First-principles data

1. AlGe₂Mo₂Si (Amm2): r2SCAN+rVV10 mean atomic volume 14.5 Å³ per atom
2. Pd7InSb2As2 (C2/m), neutral Pd vacancy (6-fold site), 48-atom cell, from the pure elements: GGA-PBEsol formation enthalpy 1.47 eV
3. LaTlSSe (R3m): DFT-LDA conduction-band effective mass 0.79 m_e
4. Ga₂MnO₈W (Cmmm): GGA-PBEsol bulk modulus K 197 GPa